Hf<sub>2</sub>ZrSTe<sub>3</sub>Se<sub>2</sub> in Cm by optB88-vdW (remark: doubtful: it includes the strain energy of another functional's geometry) => formation energy referenced to the Cm phases of Hf<sub>2</sub>ZrSSe<sub>5</sub> and Hf<sub>2</sub>ZrSTe<sub>5</sub> 4.692 meV/atom